DFT results

Within DFT (LDA), ZrO2 (P42/nmc) (-0.8% uniaxial strain along [100]) is found to have a calculated smallest direct gap of 4.060 eV. As measured, ZrO2 (tetragonal, P42/nmc) has a smallest direct gap of 5.87 eV (film, nanostructure, 5 nm layers in Al2O3 nanolaminate, Al2O3 absorption subtracted, optical transmission and reflection). Within DFT-PBE, α-BiBO is found to have a hole mass (harmonic mean over directions) of 1.649 m_e. tetragonal ordered AlAs0.5P0.5 (P-4m2, tetragonal) (uniaxially strained by -1.5% along [110]) was studied in PBE+D3(BJ) (remark: doubtful: it includes the strain energy of another functional's geometry), where its energy relative to the unstrained cell equals -0.478 meV/atom. Within PBE+U, monoclinic ordered Rb0.5K3.5MnO3 (C2/m, monoclinic) is found to have a net magnetic moment of 0.00 μB/atom. Within optB88-vdW, Ni3Sn2In2 (C2/m) is found to have a formation energy of -0.12 eV/atom. Within DFT-PBE, monoclinic Mn3ZnSSe3 (Pm, monoclinic) is found to have a net magnetic moment of 1.87 μB/atom. triclinic BPO4 (boron phosphate) (P1, triclinic) was studied in DFT-PBEsol, where its mean electron effective mass equals 0.81 m_e. monoclinic Cu2H2OS (Pm, monoclinic) (uniaxially strained by -1.6% along [010]) was studied in DFT-PBE, where its energy relative to the unstrained cell equals 0.491 meV/atom and its uniaxial stress, positive in tension equals -0.783 GPa. Within DFT-PBE, trigonal ordered Zn0.875Hg0.125S (P3m1, trigonal) is found to have a mean electron effective mass of 0.16 m_e. orthorhombic ordered W0.75Mo0.25S2 (Imm2, orthorhombic) was studied in optB88-vdW, where its volume equals 18.3 Å³/atom. trigonal Al2NP (P3m1, trigonal) was studied in r2SCAN+D3(BJ), where its density of states within about 0.4 eV of the Fermi level equals 0.136 states/eV per atom. LiBiO3 (R-3c) was studied in DFT-PBE (remark: doubtful), where its hole mass (harmonic mean over directions) equals 0.553 m_e. Within DFT-PBE, rhombohedral Nb2FePt3 (R-3m, rhombohedral) (remark: not the ground state) is found to have a calculated band gap of 0.00 eV. NaTiS2 (R-3m) (on the lattice of NaCrS2) was studied in DFT-PBEsol, where its mean distance to the nearest neighbour equals 2.534 Å and its mean distance from the Ti site to its 6 nearest neighbours equals 2.466 Å. Within PET-OMat-S (machine-learned potential), tetragonal PtRh3CuAl3 (P4mm, tetragonal) is found to have a shear modulus (Hill average) of 79.43 GPa, a Young's modulus (Hill average) of 208.8 GPa, an elastic constant C11 of 251.6 GPa, an elastic constant C12 of 166.6 GPa, an elastic constant C13 of 144.3 GPa and an elastic constant C33 of 276.1 GPa. Within DFT-PBE, monoclinic YSc6InN8 (C2/m, monoclinic) is found to have a mean electron effective mass of 0.28 m_e. δ′-niobium mononitride (P63/mmc, hexagonal) (uniaxially strained by +3% along [0001]) was studied in DFT-PBEsol, where its lattice constant a equals 2.939 Å, its lattice constant c equals 5.671 Å, its density equals 8.367 g/cm³, its mean distance to the nearest neighbour equals 2.211 Å, its shortest distance from Nb to its first shell of neighbours equals 2.211 Å and its longest distance from Nb to its first shell of neighbours equals 2.211 Å. In the lab, unstrained NbN (phase not stated) shows a density of 8.4 g/cm³ (298 K). In the lab, unstrained NbN (δ', anti-NiAs type, P63/mmc) shows a = 2.968, c = 5.535 Å (nominal formula, NbNx). Within PET-OMAD-S (machine-learned potential), monoclinic NbW2MoSi8 (P2/m, monoclinic) (biaxially strained by +1% in the (010) plane) is found to have an energy relative to the unstrained cell of 3.375 meV/atom and a mean in-plane stress, positive in tension of 4.004 GPa. A two-dimensional structure of MoSSe (uniaxial strain εxx = +3.6%, x ∥ shortest lattice vector) was studied in PET-OMAD-S (machine-learned potential), where its lowest optical phonon at the zone centre (negative if imaginary) equals 195.5 cm⁻¹. Pt (Fm-3m) was studied in DFT-PBEsol, where its density of states within about 0.2 eV of the Fermi level equals 1.783 states/eV per atom and its mean Fermi velocity equals 4.321 10⁵ m/s. Within DFT-PBE, orthorhombic KYAl2Sb2 (Pmm2, orthorhombic) (at a pressure of 3 GPa) (remark: doubtful) is found to have a lattice constant c of 9.439 Å. In4Al2P3Sb3 (P3m1) (+2.25% uniaxial strain along [0001]) was studied in DFT-PBE, where its energy relative to the unstrained cell equals 4.027 meV/atom and its uniaxial stress, positive in tension equals 1.954 GPa. trigonal Al6N3P2As (P3m1, trigonal) was studied in MACE-MPA-0 (machine-learned potential) (remark: without LO-TO splitting), where its highest zone-center phonon frequency equals 703 cm-1. InAlSb2 (Cm) was studied in DFT-PBEsol, where its volume equals 25.3 Å³/atom.